First-principles data

Calculations on (111) cleavage of cubic zirconium carbide ZrC (#225) (fracture surfaces ending in Zr and C layers respectively, originally 1.36 Å apart) with r2SCAN meta-GGA yield a density of broken bonds of 31.2 per nm² and a longitudinal elastic stiffness along the plane's normal of 448 GPa. With DD-r2SCAN, we obtain for a complex of an aluminum-on-indium substitution and a carbon-on-oxygen substitution in bixbyite In$_2$O$_3$ (lowest formation energy configuration for each q) (remark: not checked against measurements) a transition level above valence band (+4/+2) of 2.73 eV, a pressure coefficient of the transition level's height above the valence band (+4/+2) of -20 meV/GPa and a pressure coefficient of the transition level's depth below the conduction band (+4/+2) of 56 meV/GPa. With r2SCAN-D4//ωB97X-D3(BJ), we obtain for the removal of one bromine atom from an isolated NFBr$_2$ molecule to leave NFBr (remark: not checked against measurements) a bond dissociation energy at 0 K of 1.07 eV. With rev-vdW-DF2, we obtain for Si-terminated TaSi$_2$(10$\bar{1}$2) with an adlayer of Br atoms (slab area 1.53 × 10⁻¹⁴ cm² per cell) (remark: not checked against measurements) a mean formation energy per adsorbate (0.7 per nm², against Br2(g)) of -1.92 eV, a mean formation energy per adsorbate (2.6 per nm², against Br2(g)) of -1.93 eV, a mean formation energy per adsorbate (3.9 per nm², against Br2(g)) of -1.90 eV, a mean formation energy per adsorbate (5.2 per nm², against Br2(g)) of -1.89 eV and a mean formation energy per adsorbate (6.5 per nm², against Br2(g)) of -1.80 eV. With RPBE on rescaled rev-vdW-DF2 geometries, we obtain for F in place of one Cu atom 2.5 Å below the Cu(110) surface (remark: the same calculation in rev-vdW-DF2 missed its lab check on pure metals) a substitution energy (F taken from gaseous HF minus ½ H2, Cu returned to solid Cu) of 2.00 eV and a segregation energy (from the like site 3.7 Å deep, negative if this site is favored) of -0.08 eV. Calculations on the transition state for the gas-phase protolysis reaction AlH(CH$_3$)$_2$ + N$_2$H$_4$ → AlH(NH$_2$NH)(CH$_3$) + CH$_4$ (on the singlet potential energy surface) with ωB97X-D3(BJ) yield a H-C distance (forming bond) of 1.42 Å and a H-C Mayer bond order (forming bond) of 0.45. With PBEsol ΔSCF on r2SCAN+rVV10 geometries, we obtain for a Si atom (in C3H9Si; bonded to 3 C, and to 3 W of the surface) of the adsorbed product of the step SiMe3(NMe2) → SiMe3* + NMe2* on bare (110)-oriented tungsten surface (adsorbate coverage of 0.88 per nm²) (remark: its lab check passed, but had no case like this; the product may have lower forms) a core-level Si 2p3/2 binding energy (from the Fermi level, calibrated to one measured line) of 99.98 eV. With r2SCAN meta-GGA, we obtain for an O atom (bonded to 1 In and 3 Zn; 4.00 Å from the defect) at interstitial H (charge -1; as H on metal; nearest metals Zn at 1.8 Å, In at 1.9 Å, Zn at 2.4 Å, In at 3.3 Å and Zn at 3.4 Å) in amorphous In-Ga-Zn-O (In:Ga:Zn = 2:1:2) (remark: such values missed their lab check; a learned potential made the glass; usually not the lowest form at this charge) a quadrupole coupling C_Q of ¹⁷O of 2.03 MHz and a field-gradient asymmetry η of 0.57. With transition-state theory with Eckart tunneling on r2SCAN-D4//ωB97X-D3(BJ), we obtain for the gas-phase protolysis TaF5 + H2O2 → Ta(OOH)F4 + HF (remark: the same calculation in ωB97M-V missed its lab check on rates) a log10 of the rate constant in cm³ molecule⁻¹ s⁻¹ (100 °C, high-pressure limit) of -14.9, a log10 of the rate constant in cm³ molecule⁻¹ s⁻¹ (200 °C, high-pressure limit) of -14.6, a log10 of the rate constant in cm³ molecule⁻¹ s⁻¹ (300 °C, high-pressure limit) of -14.4 and a log10 of the rate constant in cm³ molecule⁻¹ s⁻¹ (400 °C, high-pressure limit) of -14.3. With DD-r2SCAN, we obtain for an iron-on-gallium substitution in β-Ga$_2$O$_3$ (#12) (lowest formation energy configuration for each q) (remark: not checked against measurements) a relaxation volume (charge -1, Fermi level at the valence band top) of 5.2 Å³ and a relaxation volume (charge -1, Fermi level at the conduction band bottom) of -2.0 Å³. With RPBE//rev-vdW-DF2, we obtain for the reaction SiClI3* → SiClI2* + I* on Si-terminated ZrSi2(021) (axes c < a < b) (remark: not checked against measurements) a reaction energy (each species adsorbed separately) of -1.74 eV. With RPBE on rescaled r2SCAN geometries, we obtain for the O–O interstitial–interstitial complex in hexagonal Ru (#194) (96-site supercell, O–O distance 2.15 Å, 2 shared host neighbors, each O coordinated by 4 Ru) (remark: not checked against measurements; the interaction reaches far, so further shells and periodic images may matter) a binding energy (positive if they attract) of -0.120 eV. Calculations on [Co(HPO$_4$)(H$_2$O)$_5$]⁺(aq) (octahedral, singlet, ligand bound by 1 phosphoryl O, protonated at phosphoryl O; ligand, in any protonation state: phosphate) with B3LYP-D4/C-PCM with no outer waters yield a bond length from Co to the ligand's phosphoryl O of 1.871 Å, a shortest bond length from Co to water of 1.915 Å and a longest bond length from Co to water of 1.953 Å. With r2SCAN+rVV10, we obtain for polar orthorhombic (Pca21) HfO2 with Mg on 3.12% of the cation sites and compensating vacancies on 1.56% of the O sites ((001) film at +2% biaxial strain, one quasi-random Hf31MgO63 cell) a mean Bader charge of Mg of 1.77 e, a mean Bader charge of Hf of 2.73 e and a mean Bader charge of O of -1.37 e. Calculations on a complex of a silicon-on-aluminum substitution and an aluminum vacancy defect in corundum (Al$_2$O$_3$) (charge -1, spin 1/2, about C1 symmetry, nucleus: Si with 6 O at 1.75 to 1.88 Å, part of the defect, 5.48 Å from the atom with the most spin) with PBEsol on HSE06 geometries yield a net spin on the atom (in its Voronoi cell) of 0.000 electrons. With HSE06 hybrid DFT, we obtain for a molybdenum-on-yttrium substitution in YAG (Y$_3$Al$_5$O$_{12}$) (remark: less sure for a partly filled d or f shell; the host's gap may be too narrow) a transition level above valence band (+3/+2) of 0.58 eV, a transition level below conduction band (+3/+2) of 5.72 eV, a transition level above valence band (+2/+1) of 2.01 eV, a transition level below conduction band (+2/+1) of 4.28 eV, a transition level above valence band (+1/0) of 3.82 eV and a transition level below conduction band (+1/0) of 2.48 eV. With DFT-LDA, we obtain for Y,Ta-codoped polar orthorhombic HfO$_2$ (Pca2₁) with 6.25% Y and 6.25% Ta on the cation sites ((001) film, ε$_{xx}$ = ε$_{yy}$ = +2%, single SQS cell (Hf$_{28}$Y$_2$Ta$_2$O$_{64}$)) (remark: not checked against measurements) a mean static permittivity (at fixed strain) of 23.9, a static permittivity normal to the film (at fixed strain) of 23.1, a mean optical permittivity of 5.18, a static permittivity along the long axis a (at fixed strain) of 21.0, a static permittivity along b (at fixed strain) of 27.6 and a static permittivity along the polar axis c (at fixed strain) of 23.1. Calculations on the surface reaction cyclo[C(CHCH$_3$)CHCHCHCH]* → cyclo[C(CHCH$_2$)CHCHCHCH]* + H* on a δ-Ni$_2$Si(100) surface terminated by Ni (axes chosen so that b < a < c) with optB88-vdW//rev-vdW-DF2 (remark: not checked against measurements) yield a reaction energy (each species adsorbed separately) of 0.19 eV. Calculations on a stack of α-In2Se3-type Ga2Se3 (fourfold side down), α-In2Se3-type Ga2Se3 (fourfold side up) and α-In2Se3-type Ga2Se3 (fourfold side down) (bottom to top) in AbBcA BaCcB CaAbC stacking (registry given bottom first, anions in caps) with HSE06-D3(BJ) on r2SCAN+rVV10 geometries (remark: not checked against measurements) yield an electrostatic potential step (vacuum above minus below) of -1310.4 mV and an out-of-plane 2D polarization (positive upward) of -11.603 pC/m. Calculations on a complex of a copper-on-zinc substitution and interstitial lithium in wurtzite ZnO (lowest formation energy configuration for each q) with r2SCAN meta-GGA (remark: not checked against measurements) yield a relaxation volume (charge 0) of 8.1 Å³, a slope of the formation energy with tensile biaxial strain in the (001) plane (charge 0) of -44 meV/%, a slope of the formation energy with tensile strain under uniaxial stress along [100] (charge 0, minimum over orientations) of -16 meV/% and a slope of the formation energy with tensile strain under uniaxial stress along [100] (charge 0, maximum over orientations) of -3 meV/%. Calculations on the aqueous conversion of [Ta(O2)2(OH)2(H2O)]⁻ (distorted pentagonal bipyramidal, singlet, ligand bound by 4 O) to [Ta(O2)2(OH)2(H2O)2]⁻ (dodecahedral, singlet, ligand bound by 4 O) (balanced by liquid water; ligand, in any protonation state: peroxide) with PBE0-D3(BJ)/SMD//B3LYP-D4 with no outer waters (remark: not checked against measurements) yield a standard Gibbs energy change at 25 °C of 28.6 kJ/mol. With scalar-relativistic ωB97M-V, we obtain for an isolated system of one neutral titanium atom and one neutral gallium atom (lowest-energy state found, zero impact parameter, as a function of c.m. collision energy) (remark: not checked against measurements) a distance of closest approach (at 1 eV) of 1.979 Å, a distance of closest approach (at 3 eV) of 1.814 Å, a distance of closest approach (at 10 eV) of 1.537 Å, a distance of closest approach (at 30 eV) of 1.270 Å, a distance of closest approach (at 100 eV) of 0.991 Å and a distance of closest approach (at 300 eV) of 0.743 Å. With ωB97M-V/SMD//B3LYP-D4, we obtain for the second transition state in the aqueous oxidation of the Ge-Si bond of Ge(SiH3)(OH)2-SiH3 (a cluster model of SiGe) by peracetic acid (3 further explicit waters, etchant at 1 mol/L, multistep oxidation; at this point: Si-O forms and Ge-O breaks) a Ge-Si Wiberg bond order (bond to the leaving group) of 0.91, an intrinsic atomic orbital charge on the central Ge of 0.80 e and an intrinsic atomic orbital charge on the leaving Si of 0.50 e. With HSE06 hybrid DFT, we obtain for a bromine-on-oxygen substitution in rutile GeO$_2$ (#136) (remark: a further charge may be stable; this method missed its lab check) a highest stable charge of 1 e and a lowest stable charge of 0.00 e. With r2SCAN-D4//ωB97X-D3(BJ), we obtain for an intermediate of the gas-phase silylation Ir(acac)(CO)2 + SiH4 → Ir(SiH3)(CO)2 + Hacac (singlet, whose only reacting bonds are the old Ir-O and the new Ir-Si; Hacac: acetylacetone (enol), acac: acetylacetonate) (remark: not checked against measurements) an enthalpy at 298 K relative to the separated reactants of -29.2 kJ/mol. With B2GP-PLYP-D3(BJ)//ωB97X-D3(BJ), we obtain for the gas-phase dissociative electron attachment e⁻ + Hnacnac → CH3NC(CH3)CHC(CH3)NH⁻ + CH3 (parent molecule: N,N'-dimethyl-2,4-pentanediimine (enamine)) (remark: not checked against measurements) a thermochemical threshold energy at 0 K of 1.22 eV. Calculations on the gas-phase electron-impact dissociative ionization e + SbH$_2$(SH) → SbH(SH)⁺ + H + 2e with B2GP-PLYP-D3(BJ)//ωB97X-D3(BJ) (remark: not checked against measurements) yield a thermochemical threshold energy at 0 K of 10.30 eV. With HSE06 on r2SCAN geometries, we obtain for an O atom (bonded to 2 Ga and 2 Zn; 3.26 Å from the defect) at interstitial H (charge -1; as a hydroxyl; nearest metals Zn at 2.4 Å, Zn at 2.5 Å, In at 2.6 Å, In at 2.8 Å and In at 3.0 Å) in amorphous In-Ga-Zn-O (In:Ga:Zn = 2:1:1) (remark: such values missed their lab check; a learned potential made the glass; metals trap two of the electrons, and in HSE06 such forms are almost never as stable as charge +1) a quadrupole coupling C_Q of ¹⁷O of 2.07 MHz. With RPBE//rev-vdW-DF2, we obtain for the elementary step CH$_3$C(O)CC(CH$_3$)O* → CH$_3$CCC(CH$_3$)O* + O* at the Al/Rh-terminated (110) surface of RhAl an activation barrier from the adsorbed reactant of 1.01 eV. With r2SCAN+rVV10, we obtain for w-Al$_{0.500}$Mg$_{0.250}$Zr$_{0.250}$N with a 180° domain wall on (10$\bar{1}$0) (zigzag inversion domain boundary (IDB*), single random configuration of 216 sites) (remark: not checked against measurements) a wall energy of 149 mJ/m² and a mean barrier for the wall to move one step, held flat of 228 mJ/m². Calculations on the reaction Si-O + H2O → Si-OH + H-O of one molecule with one Si-O bond in amorphous-phase Y$_2$Si$_2$O$_7$ (at a 1.64 Å scissile bond chosen as representative, where the attacked silicon has 4 O ligands and the leaving oxygen binds 1 Si and 2 Y at 97° and 124° to the bond) with transition-state theory on r2SCAN+rVV10 (remark: not checked against measurements; a learned potential made the glass; other bonds change too; the search is unsure in glasses with a metal; the highest of 2 saddles; includes the molecule's move from another atom, where it may react more easily; a higher saddle may lie on the way; no tunnelling or back reaction) yield a log10 of the rate constant in s⁻¹ (once the molecule is beside the bond, 400 °C) of 2.6 and a log10 of the rate constant in s⁻¹ (once the molecule is beside the bond, 900 °C) of 7.2. Calculations on an inhibitor layer of butanethiol (bound by BuSH + NH2* → C4H9S* + NH3) on amorphous Si$_2$N$_2$O surface model with NH$_2$, OH and NH groups at respective areal densities of 1.7, 3.4 and 3.4 nm⁻² (1.18 nm² of surface per supercell) with HSE06-D3(BJ)//r2SCAN+rVV10 (remark: r2SCAN+rVV10 missed its lab check on layers' densities and losses; another form might fill its gaps; one patch of a glass that a learned potential made; the slab has a lower form; this layer may not form) yield a reaction energy per added molecule (from 0.8 to 1.7 per nm²) of -0.26 eV.